Calculated properties

NaC in I41/acd, (1 1 0)-oriented surface, 7.1 Å film | AM05 (remark: doubtful: it includes the strain energy of another functional's geometry) | surface energy σ 0.47 J/m²
MgHf2O5 in Cmcm, (0 0 1)-oriented surface, 10.5 Å film | PW91 (remark: doubtful: it includes the strain energy of another functional's geometry) | surface energy σ 1.80 J/m²
Ni2PAsS2 in P21, (0 0 1)-oriented surface, 11.3 Å film | PBE | surface energy σ 0.41 J/m²
zinc-blende GaSb in F-43m, (110) surface, 6.6 Å film | PET-OMat-S+D3(BJ) (machine-learned potential) | surface energy σ 0.68 J/m²
rock-salt ZrN, (0 0 1)-oriented surface, 20.5 Å film | PW91 (remark: doubtful: it includes the strain energy of another functional's geometry) | surface energy σ 1.35 J/m²
Au in Fm-3m, (111) surface, 11.7 Å film | rSCAN (remark: doubtful: it includes the strain energy of another functional's geometry) | surface energy σ 0.77 J/m²; vs lab value: Au (Fm-3m): mean surface energy 1.37 J/m² (measurement temperature uncertain)
Mg3ZnO4 in C2/m, (0 1 0)-oriented surface, 4.5 Å film | PBE+D3(BJ) (remark: doubtful: it includes the strain energy of another functional's geometry) | surface energy σ 2.53 J/m²
In2AlAs2Sb in Imm2, (0 1 0)-oriented surface, 4.3 Å film | PBEsol | surface energy σ 0.49 J/m²
cubic BAs, (1 1 0)-oriented surface, 6.8 Å film | PET-OMat-S+D3(BJ) (machine-learned potential) | surface energy σ 1.89 J/m²
MoSiC2 in R3m, (11-20)-oriented surface, 9.3 Å film | RPBE (remark: doubtful: it includes the strain energy of another functional's geometry) | surface energy σ 1.62 J/m²
YNbO4 in P2/c, (0 1 0)-oriented surface, 10.8 Å film | MACE-MPA-0 (machine-learned potential) (remark: doubtful: the result may have an error that comes from the set-up or the analysis) | surface energy σ 1.09 J/m²
ScGaO3 in R3c, (11-20)-oriented surface, 7.7 Å film | LDA (remark: doubtful: it includes the strain energy of another functional's geometry) | surface energy σ 1.67 J/m²
HfTiSi4 in F222, (1 1 0)-oriented surface, 6.4 Å film | PET-MAD-S 1.6 (machine-learned potential) | surface energy σ 2.29 J/m²
Nb2As3P in Cm, (0 1 0)-oriented surface, 5.0 Å film | optB86b-vdW (remark: doubtful: it includes the strain energy of another functional's geometry) | surface energy σ 1.88 J/m²
RhCoAl2 in P4/mmm, (110) surface, 4.2 Å film | PBE | surface energy σ 2.06 J/m²
HP3-SiS2, (1 1 0)-oriented surface, 12.0 Å film | r2SCAN (remark: doubtful: it includes the strain energy of another functional's geometry) | surface energy σ 0.66 J/m²
CaMnBi2 in P4/nmm, (1 0 0)-oriented surface, 4.6 Å film | PBE (remark: not the ground state) | surface energy σ 0.43 J/m²
TaW3Ag in Cm, (0 1 0)-oriented surface, 6.8 Å film | PET-OMAD-S (machine-learned potential) | surface energy σ 2.64 J/m²
TlSbTe2 in R-3m, (11-20)-oriented surface, 4.5 Å film | SevenNet-l3i5 (machine-learned potential) | surface energy σ 0.11 J/m²
ZrTiSi4 in Amm2, (0 1 0)-oriented surface, 7.2 Å film | PBEsol | surface energy σ 2.13 J/m²
MgCdZn2S4 in P3m1, (11-20) surface, 3.9 Å film | revPBE (remark: doubtful: it includes the strain energy of another functional's geometry) | surface energy σ 0.32 J/m²
InTe in Fm-3m, (110) surface, 4.4 Å film | MACE-MPA-0 (machine-learned potential) | surface energy σ 0.17 J/m²
RuIr in P-6m2, (11-20) surface, 8.2 Å film | PBE | surface energy σ 3.22 J/m²
Mg2Zn3Te5 in R3m, (010) surface, 8.7 Å film | PBE+D3 | surface energy σ 0.41 J/m²